Simulation summary

amorphous Ga-Zn oxide (Ga:Zn = 1:5), Zn atom (bonded to 4 O; 3.78 Å from the defect) at interstitial H (charge +1; as a hydroxyl; nearest metals Zn at 2.3 Å, Zn at 2.4 Å, Zn at 2.4 Å, Ga at 2.6 Å and Zn at 3.1 Å) / LAK on r2SCAN geometries (remark: such values missed their lab check; a learned potential made the glass; includes a lasting rearrangement of the glass) / quadrupole coupling C_Q of ⁶⁷Zn 21.9 MHz
CH2OH* dissociating to CH2* + OH* on Mo/Si-terminated tetragonal MoSi2 (110) / harmonic transition-state theory on rev-vdW-DF2 (remark: this method missed its lab check on barriers) / log10 of the forward rate constant in s⁻¹ (200 °C) 9.4 / log10 of the forward rate constant in s⁻¹ (300 °C) 10.1 / log10 of the forward rate constant in s⁻¹ (400 °C) 10.6 / log10 of the backward rate constant in s⁻¹ (300 °C, per site at unit coverages) -1.9
rock-salt magnesium monoxide, Ga_Mg, overall spin moment 0 μB when the defect charge is +1, 1 μB when it is 0 / DD-r2SCAN (remark: one charge is never the lowest (negative U); such values missed their lab check) / vertical photoionization energy (electron release from charge 0) 3.34 eV / vertical emission energy if radiative (hole capture at charge 0) 5.28 eV
clean (-111)-oriented monoclinic HfO2 surface, surface Hf atom (bonded to 5 O, and to O of the adsorbate; 1.1 Å below the adsorbate-free surface's top heavy atom) beside intact adsorbed CF3COOH, coverage 0.76 × 10¹⁴ cm⁻² / r2SCAN on r2SCAN+rVV10 geometries (remark: at best metastable, as a reacted form is lower; a bond of the surface opens) / Bader charge of Hf (ground state) 2.62 e / Bader charge of Hf (with the core hole, counting its charge) 2.77 e
Ir(111)-(2×2)-O (θ = 1/4, fcc sites), C atom (in C7H9; bonded to H and 2 C, and to Ir of the surface; one of 2 alike) of the adsorbed product of the step Ru(EtCp)2 → Ru(EtCp)* + EtCp*, coverage 0.98 × 10¹⁴ cm⁻² / PBEsol ΔSCF on r2SCAN+rVV10 geometries (remark: not checked against measurements; the product may have lower forms) / core-level C 1s binding-energy shift (relative to C bonded to H, 2 C and Ru in gaseous Ru(EtCp)2, the lower in binding energy of 2 such, after adding the adsorbate-free surface's work function) -0.35 eV
added boron atom in amorphous Al60Ti40, in one cell, at the most stable site, with nearby atoms Al 2.18, Al 2.23, Ti 2.34, Ti 2.38, Ti 2.41, Al 2.42, Ti 2.42, Al 2.44 Å away, without zero-point energy / RPBE on rescaled r2SCAN geometries (remark: not checked against measurements; a site's energy may be too low, if the glass itself settled; a most stable site has a host atom moved to another place, and a lower one may have been missed; a learned potential made the glass) / solution energy at the most stable site (per atom, from α-rhombohedral B) -0.81 eV
one Y atom on free-standing nanoporous graphene with a F-terminated one-ring pore (6 C atoms removed, 6 rim atoms each bonded to one F), as adsorbed / r2SCAN+rVV10 / Bader charge of Y 1.28 e / Hirshfeld moment of Y 0.86 μB / net spin moment 0.97 μB / shortest Y-C distance 2.20 Å / shortest Y-F distance 2.30 Å
reaction Ti(N(CH3)2)4* + H* → Ti(N(CH3)2)3* + HN(CH3)2* on Si/Ti-terminated C54-TiSi2(131) (axes a < b < c) / optB88-vdW//rev-vdW-DF2 (remark: the same calculation in rev-vdW-DF2 missed its lab check; only an estimate, as no saddle converged) / activation barrier from the separately adsorbed reactants 0.81 eV
barium-doped HfO2, monoclinic P21/c polymorph, 6.25% cation-site substitution, 3.12% of O sites vacant as compensation, in-plane lattice fixed to the polar phase's (111) plane at +2% biaxial strain, most stable orientation of this phase, one Hf30Ba2O62 special quasirandom structure / r2SCAN+rVV10 (remark: the monoclinic phase is strongly distorted) / density 9.555 g/cm³ / effective polar phonon frequency 256 cm-1
La- and P-codoped o-Hf0.5Zr0.5O2 (Pca2₁), La at 3.12% and P at 3.12% of the cation sublattice, σ = 0, Hf15Zr15LaPO64 SQS (one configuration), monodomain, direction 1 = longest axis, direction 3 = +P defined from the fluorite structure / HSE06 (remark: not checked against measurements) / elastic constant C11 306 GPa / elastic constant C22 363 GPa / elastic constant C33 363 GPa / elastic constant C23 132 GPa / elastic constant C13 99 GPa / elastic constant C12 118 GPa
reaction Ru(acac)(CO)2* → Ru(acac)(CO)* + CO* on Ru(0001), acac: acetylacetonate / harmonic transition-state theory on rev-vdW-DF2 (remark: this method missed its lab check on barriers; a ligand is bound by another atom than usual) / log10 of the forward rate constant in s⁻¹ (200 °C) 10.6 / log10 of the forward rate constant in s⁻¹ (300 °C) 11.3 / log10 of the forward rate constant in s⁻¹ (400 °C) 11.9
gas-phase ligand exchange MoHCp(CO)3 + Al(CH3)3 → Mo(CH3)Cp(CO)3 + AlH(CH3)2 / PW6B95-D3(BJ)//ωB97X-D3(BJ) (remark: not checked against measurements) / activation enthalpy at 298 K (from separated reactants, singlet path) 154.1 kJ/mol
Si2H6(ads) → SiH3SiH2(ads) + H(ads) on Mo3Si(110) (Si termination, Si precoverage 8.9 nm⁻²), in-plane cell area 1.35 nm² / rev-vdW-DF2 / Si-H distance in the transition state (breaking bond) 1.77 Å / magnitude of the transition state's imaginary frequency (rigid slab) 400 cm-1 / net Bader charge on the adsorbate in the transition state -0.25 e / zero-point correction to the forward barrier -0.08 eV
gaseous TiPh(OMe)3, name: trimethoxo(phenyl)titanium / B2GP-PLYP-D3(BJ)//ωB97X-D3(BJ) (remark: not checked against measurements) / vertical ionization energy 8.53 eV / adiabatic ionization energy 7.75 eV / adiabatic electron affinity 0.42 eV / anion vertical detachment energy 1.09 eV
H_i in a-In-Ge-O (In:Ge = 5:1), N = 155 atoms, sample 1 / HSE06 + transition-state theory with r2SCAN prefactors (remark: a learned potential made the glass; the activation energy is too high, to judge by measurements on In-Ga-Zn oxides) / activation energy of the defect's diffusivity (charge +1, 100 to 400 °C) 0.77 eV / log10 of the diffusivity's Arrhenius prefactor in cm²/s (charge +1, 100 to 400 °C) -2.2
the reaction Ni(PF3)4* → Ni(PF3)3* + PF3* on Ni/Si-terminated NiSi(111) precovered with 2.6 H per nm², 1.54 nm² cell / r2SCAN+rVV10//rev-vdW-DF2 (remark: the same calculation in rev-vdW-DF2 missed its lab check on clean surfaces' barriers; the clean surface was searched harder than the layer) / energy of the transition state less that on the clean surface, both relative to the gas 0.57 eV
germanium (100) surface (2×1) whose dimers each carry one hydrogen atom and one OH group, with all the groups on the same side of the row, Cl atom (in ClH2Si; bonded to Si; accepting an H bond from O) of the adsorbed product of the step O-H* + SiH2Cl2 → O-SiH2Cl* + HCl, coverage 0.78 × 10¹⁴ cm⁻² / PBEsol ΔSCF on r2SCAN+rVV10 geometries (remark: its lab check passed, but had no case like this; the product may have lower forms) / core-level Cl 2p3/2 binding energy (from the vacuum level of the adsorbate-free surface, calibrated to one measured line) 204.53 eV
NbSi2 (niobium disilicide) (P6_222), Li_i / r2SCAN / Bader charge of Li 0.75 e / magnetic moment of Li 0 μB / relaxation volume 9.7 Å³ / shortest Li-Si distance 2.09 Å / shortest Li-Nb distance 2.63 Å
OH-terminated amorphous InGaZnO4 (6.9 OH nm⁻²), band of the bend of OH bonded to Ga and In (the lower in wavenumber of 2 such; one mode per cell) at the reacting site after the step O-H* + TiCl4 → O-TiCl3* + HCl, in-plane cell area of 1.2 nm² / PBEsol (remark: not checked against measurements; one small patch, and a learned potential made the glass; the product may have lower forms) / infrared intensity (per cell, field normal to the surface) 3.8 km/mol
gaseous GeMe3(StBu), name: (tert-butanethiolato)trimethylgermane / binary-encounter-Bethe (BEB) theory on G0W0 levels//ωB97X-D3(BJ) (remark: not checked against measurements) / electron-impact ionization rate coefficient (Maxwellian electrons, kT = 2 eV) 9.2e-16 m³/s / electron-impact ionization rate coefficient (Maxwellian electrons, kT = 3 eV) 6.9e-15 m³/s / electron-impact ionization rate coefficient (Maxwellian electrons, kT = 5 eV) 4.3e-14 m³/s / electron-impact ionization rate coefficient (Maxwellian electrons, kT = 10 eV) 2.2e-13 m³/s
amorphous In-Ga-Zn-O (In:Ga:Zn = 5:1:6), O atom (bonded to 1 In and 3 Zn; 3.27 Å from the defect) at interstitial H (charge -1; as H on metal; nearest metals Zn at 1.6 Å, In at 2.0 Å, In at 3.3 Å, In at 3.3 Å and Zn at 3.4 Å) / r2SCAN (remark: not checked against measurements; a learned potential made the glass; usually not the lowest form at this charge; without the cell's charged background, about 0.2 eV higher per unit of positive charge; with the core hole its sign may differ) / initial-state O 1s binding-energy shift (relative to its element's mean in the defect-free film) -0.24 eV / initial-state O 1s binding-energy shift (relative to the same atom without the defect) -0.23 eV
gaseous Cu(nacnac)(CNMe), name: (N,N'-dimethyl-2,4-pentanediiminato)(methyl isocyanide)copper / r2SCAN-D4//ωB97X-D3(BJ) (remark: not checked against measurements; the ion is at best metastable) / anion vertical detachment energy 0.58 eV
initially bare Cu(111), then modified (added O: 6.1 per nm²), recoil ejection of CuO from the surface, kick along the outward normal to the group CuO as a whole with ligands that it shared with its neighbours, which has 9 Cu-Cu and 2 O-Cu bonds to the surface and whose Cu lies 1.13 Å below the highest atom, 0.66 nm² cell at 0 K / r2SCAN molecular dynamics (remark: not checked against measurements) / outward kinetic energy left to the CuO once it has escaped (estimated after a recoil of 7.654 eV) 0.01 eV / outward kinetic energy left to the CuO once it has escaped (estimated after a recoil of 8.179 eV) 0.72 eV / outward kinetic energy left to the CuO once it has escaped (estimated after a recoil of 8.711 eV) 1.02 eV
first intermediate in the aqueous cleavage of the Ti-O bond of Ti(OH)F2-OTi(OH)3 (a cluster model of TiO2) by H2O2 (keeping its O-O bond), 3 further explicit waters, etchant at 1 mol/L, a path on which the metal first binds the new group; at this point: with the bond whole and a new group other than water on the metal / B3LYP-D4/C-PCM / Ti-O distance (bond to the leaving group) 1.738 Å
gaseous Er2(OtBu)2(C5H5)4 in the saturated vapor over solid Er2(OtBu)2(C5H5)4, crystal of discrete molecules packed in P21/c, 2 f.u. in the primitive cell / r2SCAN-D4//rev-vdW-DF2 (remark: the same calculation in rev-vdW-DF2 missed its lab check on differences between like compounds; melting and decomposition are ignored; this method overstates metal-organics' vapor pressures, on average over tenfold; a very soft mode may overstate the entropy and pressure) / mole fraction (at the temperature where the vapor pressure is 1 Torr) 0.27
P vacancy near the interface of Al2O3 on InP(001) with In surface termination, 2.0 Å into the InP from interface 1, the upper cation-terminated (001) face of InP against Al2O3, at a site bonded to 4 In, Fermi level at the VBM of InP, against black P / r2SCAN (remark: one site in one model; includes a wider rearrangement of the stack; not checked against measurements) / formation energy (charge +1) 1.02 eV
wurtzite gallium mononitride (P6_3mc), nearest-neighbor P_N–Fe_Ga pair, charge -1, spin 2, about Cs symmetry, nucleus: Ga with 4 N at 1.90 to 1.96 Å, 3.27 Å from the atom with the most spin, mean of 2 alike / HSE06 (remark: the isotropic part lacks core polarization) / isotropic ⁶⁹Ga hyperfine coupling a 8.12 MHz / axial ⁶⁹Ga hyperfine coupling b (A∥ = a + 2b) 0.66 MHz
zinc blende AlN with Sr on 4.17% of the cation sites and Ge on 4.17% of the cation sites, stress-free, one quasi-random Al44Sr2Ge2N48 cell / HSE06 on r2SCAN+rVV10 geometries (remark: not checked against measurements) / highest filled level relative to the wurtzite phase's (aligned at the anions) 0.69 eV / lowest empty level relative to the wurtzite phase's (aligned at the anions) -0.77 eV
4H-carborundum (P6_3mc), nearest-neighbor Mg_Si–Mg_Si pair, hexagonal and quasi-cubic Si sites, net spin 3 μB at charge -1 and 2 μB at charge -2, metastable configuration at charge -2 / HSE06 (remark: the spin is unsure; the pair isn't bound at some charges; such energies were too low in their lab check) / vertical emission energy if radiative (electron capture at charge -1) 1.65 eV / vertical photoionization energy (electron release from charge -2) 2.37 eV / vertical emission energy if radiative (hole capture at charge -2) 0.77 eV / vertical photoionization energy (hole release from charge -1) 1.49 eV
ZnTe:Al (F-43m, [Al] = 1.1×10²¹ cm⁻³, 6.25% of the Zn sublattice), periodically repeated neutral impurity, at the pure host's r2SCAN+rVV10 lattice constants, SOC not included / TASK on r2SCAN geometries (remark: not checked against measurements; the sampled k-points may miss some valleys) / Fermi level above the conduction band edge 0.543 eV
a shorted capacitor of tetragonal (P4mm) BaTiO3 (001) between Pt(001) electrodes, 17 cation planes thick, ending in BaO, fcc Pt strained to fit the film, abrupt single-domain model, with Sr in place of all the outermost cations at its top interface, polarized toward the top interface / PBEsol on r2SCAN+rVV10 geometries (remark: not checked against measurements) / out-of-plane electric field in the film (negative if it opposes the polarization) -0.4 MV/cm
(0001) surface of α-Al2O3, hydroxylated with 15.3 bridging OH per nm², reaction O-H* + O-Al(acac)2* → (O)2Al(acac)* + Hacac (later ligand exchange; following O-H* + Al(acac)3 → O-Al(acac)2* + Hacac; the grafted Al is bonded to one O and two OH of the surface), in-plane supercell area of 1.37 nm² / RPBE//r2SCAN+rVV10 (remark: r2SCAN+rVV10 missed its lab check on barriers; the path ends above the lowest product, and the step's own rise may be far lower) / overall barrier (largest rise from any state to a later one, desorption included) 1.04 eV